When Y3Ir2In3 (P-62m) is calculated with DFT-r2SCAN, the phonon energy at which the cumulative resistivity at 77 K reaches 50% of its total is 7.7 meV. We ran PBEsol+SOC on Mg3RhAu2In3 (P-62m) and found that its phonon energy at which the cumulative resistivity at 77 K reaches 50% of its total is 6.3 meV. We ran DFT-r2SCAN on Ti3CuO (Cmcm) and found that its phonon energy at which the cumulative resistivity at 77 K reaches 50% of its total is 9.3 meV. When Sr2Au3ZnGe4 (P-4m2) is calculated with PBEsol+SOC, the phonon energy at which the cumulative resistivity at 77 K reaches 50% of its total is 7.1 meV.